{"compound": "monoclinic HfO2", "space_group": "P21/c", "system": "vacancy of O next to interstitial H, charge -2, spin 1/2, on the O site with 4 Hf at a mean 2.20 Å, about C1 symmetry, nucleus: Hf with 1 H at 1.96 Å and 6 O at 2.10 to 2.31 Å, 3.22 Å from the atom with the most spin", "method": "PBEsol on HSE06 geometries", "remark": "hardly checked against measurements for such a metal; the orbital term is left out, and may be large; the isotropic part lacks core polarization", "A_iso(¹⁷⁷Hf) [MHz]": 9.93, "axial part (A∥ − A_iso)/2 of the ¹⁷⁷Hf hyperfine tensor [MHz]": 5.10}